DFT results

Q: What does PET-MAD-S 1.6+D3(BJ) (machine-learned potential) give for PtSnS₂Se₂ (C2/m)?
A: The bulk modulus is 42 GPa.

Q: What does B3LYP give for TiGeO₄ (Pnc2)?
A: The theoretical band gap is 4.40 eV.

Q: What does DFT (PBEsol) give for a neutral vacancy on the hafnium sublattice (VHf) (site 1 of 2) in ordered Hf₀.₇₅Zr₀.₂₅O₂ (Pmm2) (simulation box of 24 atoms)?
A: The theoretical maximum bandgap in the neighbourhood of the Fermi energy is 3.519 eV and the theoretical occupied-unoccupied gap is 0.000 eV.

Task: estimate the DFT (PBEsol) result for an antimony dopant on a germanium site (SbGe) in scheelite-type hafnium germanate (substitution level 1/4).
Answer: unit cell dimension a 4.932 Å, cell length c 10.46 Å, average nearest-neighbor distance at the 4-coordinate dopant site 2.006 Å and relative change in volume per atom 3.885 %

Q: What does DFT (PBE) give for the (1 1 0) surface plane of B2 CuY (film 12.3 angstroms in thickness)?
A: The surface energy γ is 1.06 J m-2.

Q: What does DFT (PBE) give for Ti3NbLi4 (Im-3m)?
A: The electronic density of states near the Fermi level (within about 0.4 eV) is 0.963 states/eV per atom, the spin polarization near the Fermi level is -4.91 % and the largest local magnetic moment (spin contribution) is 0.294 μ_B.

Q: What does HSE06@PBE give for the (1 0 0) surface plane of B₃N₂P (Imm2) (film 8.3 angstroms in thickness)?
A: The E_vac − E_CBM is 3.86 eV.

Q: What does DFT (PBE) give for a (100)-cut slab of sodium zinc antimonide (with a thickness of about 9 Å)?
A: The ionization potential is 3.45 eV.

Task: estimate the DFT (PBEsol) result for the (112̄0) surface plane of ordered Hg₀.₅Zn₀.₅Se (P3m1) (film 6.2 angstroms in thickness).
Answer: surface energy γ 0.23 J m-2

Q: What does RPBE+D3 give for the (11-20) surface of MgCdSTe (R3m) (6.5 Å film)?
A: The ionization potential is 5.63 eV.

Q: What does DFT (PBEsol) give for the (0 0 1) surface plane of WGeSi (C2/m) (film 18.1 angstroms in thickness)?
A: The work function is 4.90 eV.

Task: estimate the DFT-LDA result for a 2D sheet of ordered HfS₀.₅Se₁.₅ (Pm) (3-layer) (remark: doubtful).
Answer: ionization potential 5.86 eV